Calculated properties

Formula & Symmetry & Case & Theory & Remark & Result & experiment \\
\hline
GaAs & P6$_3$/mmc & - & GGA-PBE & - & N(E) within ~0.2 eV of E$_F$ 0.455 states/eV per atom; average Fermi velocity 8.022 10⁵ m/s; total energy per atom referenced to the zinc-blende (B3) structure 338.1 meV atom⁻¹ & - \\
IrO2 & P42/mnm & -2.25% biaxial strain in the (001) plane & LAK & - & N(E) within ~0.2 eV of E$_F$ 0.451 states/eV per atom & - \\
SrHfZn$_2$ & P4/mmm & uniaxial strain ε = +2% along [001] & LDA & - & N(E) within ~0.2 eV of E$_F$ 0.620 states/eV per atom & - \\
NbAs & Fm$\bar{3}$m & - & r²SCAN & - & N(E) within ~0.2 eV of E$_F$ 0.877 states/eV per atom & - \\
alpha-Sn & - & uniaxial strain ε = -1.6% along [001] & GGA-PBE & - & N(E) within ~0.2 eV of E$_F$ 0.086 states/eV per atom; E$_{strained}$ − E$_{unstrained}$ 0.982 meV atom⁻¹; longitudinal stress in uniaxial tension (+) or compression (−) -0.562 GPa & - \\
CoPd$_2$Si$_6$ & P$\bar{3}$m1 & - & GGA-PBE & - & N(E) within ~0.2 eV of E$_F$ 0.218 states/eV per atom & - \\
WPtSe$_2$Te$_2$ & P2/m & - & optB88-vdW & doubtful: the average over energy may be far from the value at the Fermi level itself, and can even change the other way & N(E) within ~0.2 eV of E$_F$ 0.617 states/eV per atom & - \\
Na$_2$HfVO$_4$ & P4/mmm & - & GGA-PBEsol & - & N(E) within ~0.2 eV of E$_F$ 0.295 states/eV per atom; spin polarisation of the electronic states near the Fermi level 51.21 %; maximum spin magnetic moment on a single atom 1.828 Bohr magnetons & - \\
Zr$_6$FeTe$_2$ & P$\bar{6}$2m & -1.5% equibiaxial strain in (0001) & vdW-DF-C09 & - & N(E) within ~0.2 eV of E$_F$ 0.949 states/eV per atom & - \\
face-centered cubic Al & - & -1% equibiaxial strain in (001) & WC & - & N(E) within ~0.2 eV of E$_F$ 0.380 states/eV per atom; average Fermi velocity 14.88 10⁵ m/s & - \\
Pt$_3$Cd$_3$Ge$_2$ & Pmm2 & - & GGA-PBE & - & N(E) within ~0.2 eV of E$_F$ 0.345 states/eV per atom & - \\
orthorhombic PdSi & - & +1.5% equibiaxial strain in (001) & GGA-PBE & - & N(E) within ~0.2 eV of E$_F$ 0.290 states/eV per atom; E$_{strained}$ − E$_{unstrained}$ 3.950 meV atom⁻¹; ⟨σ$_∥$⟩ (tension positive) 2.692 GPa & - \\
NbMo$_2$CrN$_4$ & P2/m & +1.5% equibiaxial strain in (100) & AM05 & - & N(E) within ~0.2 eV of E$_F$ 0.535 states/eV per atom; spin polarisation of the electronic states near the Fermi level -0.98 %; maximum spin magnetic moment on a single atom 0.489 Bohr magnetons & - \\
HfZrTiN3 & P3m1 & +2% uniaxial strain along [0001] & LDA & - & N(E) within ~0.2 eV of E$_F$ 0.343 states/eV per atom & - \\
Mn$_3$Ag$_2$Cu$_5$ & P4/mmm & (001) plane strained biaxially by +1.6%, remaining dimensions unchanged & LDA & - & N(E) within ~0.2 eV of E$_F$ 0.656 states/eV per atom; spin polarisation of the electronic states near the Fermi level -57.23 %; maximum spin magnetic moment on a single atom 3.251 Bohr magnetons & - \\
WTiO$_4$ & Cmmm & -0.75% equibiaxial strain in (001) & GGA-PBEsol & - & N(E) within ~0.2 eV of E$_F$ 0.583 states/eV per atom; E$_{strained}$ − E$_{unstrained}$ 1.819 meV atom⁻¹; ⟨σ$_∥$⟩ (tension positive) -3.253 GPa & - \\
full-Heusler MnFe$_2$Si & - & uniaxial strain ε = -2% along [111] & GGA-PBEsol & - & N(E) within ~0.2 eV of E$_F$ 0.992 states/eV per atom; average Fermi velocity 1.342 10⁵ m/s; spin polarisation of the electronic states near the Fermi level 98.00 %; maximum spin magnetic moment on a single atom 2.363 Bohr magnetons; E$_{strained}$ − E$_{unstrained}$ 6.297 meV atom⁻¹; longitudinal stress in uniaxial tension (+) or compression (−) -9.777 GPa & - \\
ordered CrSe$_{0.25}$Te$_{0.75}$ & P4mm & - & PBE+D3(BJ) & - & N(E) within ~0.2 eV of E$_F$ 0.753 states/eV per atom; spin polarisation of the electronic states near the Fermi level 53.58 %; maximum spin magnetic moment on a single atom 0.403 Bohr magnetons & - \\
PdIr & R$\bar{3}$m & (0001) plane strained biaxially by +2.4%, remaining dimensions unchanged & PW91 & - & N(E) within ~0.2 eV of E$_F$ 1.237 states/eV per atom; average Fermi velocity 3.982 10⁵ m/s & - \\
MgAl$_2$ & I4/mmm & 4 GPa & r²SCAN & - & N(E) within ~0.2 eV of E$_F$ 0.353 states/eV per atom; average Fermi velocity 11.34 10⁵ m/s & - \\
InBNSb & R3m & - & GGA-PBEsol & - & N(E) within ~0.2 eV of E$_F$ 0.127 states/eV per atom; G$_{VRH}$ 46.81 GPa; Young's modulus (Voigt–Reuss–Hill average) 120.8 GPa; c$_{11}$ 176.6 GPa; c$_{12}$ 65.75 GPa; c$_{13}$ 41.17 GPa & - \\
β-LiAl & - & 8 GPa & r²SCAN & - & N(E) within ~0.2 eV of E$_F$ 0.119 states/eV per atom; melting temperature T$_m$ 1323 K & LiAl (Fd-3m) at ambient pressure: melting point = 700 °C \\
TiWAl & Fmm2 & uniaxially strained by -2.4% along [010], zero transverse strain & PW91 & - & N(E) within ~0.2 eV of E$_F$ 0.856 states/eV per atom; E$_{strained}$ − E$_{unstrained}$ 8.461 meV atom⁻¹; longitudinal stress in uniaxial tension (+) or compression (−) -6.955 GPa & - \\
FeB-type TiSi & Pnma & +3% equibiaxial strain in (001) & rev-vdW-DF2 & - & N(E) within ~0.2 eV of E$_F$ 0.314 states/eV per atom & - \\
Na$_2$CrFeF$_6$ & C2/m & - & GGA-PBEsol & - & N(E) within ~0.2 eV of E$_F$ 0.692 states/eV per atom; spin polarisation of the electronic states near the Fermi level -34.16 %; maximum spin magnetic moment on a single atom 3.543 Bohr magnetons & - \\
CoCu & P$\bar{6}$m2 & -0.8% equibiaxial strain in (11$\bar{2}$0) & WC & - & N(E) within ~0.2 eV of E$_F$ 0.919 states/eV per atom; average Fermi velocity 3.445 10⁵ m/s; spin polarisation of the electronic states near the Fermi level -64.14 %; maximum spin magnetic moment on a single atom 1.625 Bohr magnetons & - \\
CoAu2AgSn4 & P2/m & - & r²SCAN & - & N(E) within ~0.2 eV of E$_F$ 0.389 states/eV per atom; spin polarisation of the electronic states near the Fermi level -13.00 %; maximum spin magnetic moment on a single atom 0.853 Bohr magnetons & - \\
Au$_3$Ag$_5$ & Pm & - & GGA-PBEsol & - & N(E) within ~0.2 eV of E$_F$ 0.279 states/eV per atom & - \\
CsCl-type ScRu & - & - & GGA-PBE & - & N(E) within ~0.2 eV of E$_F$ 0.934 states/eV per atom; average Fermi velocity 5.160 10⁵ m/s & - \\
RbC8 & P6/mmm & - & LDA & - & N(E) within ~0.2 eV of E$_F$ 0.235 states/eV per atom & - \\
ReTe2 & P63/mmc & - & LAK & - & N(E) within ~0.2 eV of E$_F$ 0.677 states/eV per atom & - \\
ordered Ta$_{0.5}$Nb$_{0.5}$N & P$\bar{6}$m2 & (0001) plane strained biaxially by -3.6%, remaining dimensions unchanged & GGA-PBEsol & - & N(E) within ~0.2 eV of E$_F$ 0.072 states/eV per atom; E$_{strained}$ − E$_{unstrained}$ 82.42 meV atom⁻¹; ⟨σ$_∥$⟩ (tension positive) -36.71 GPa & - \\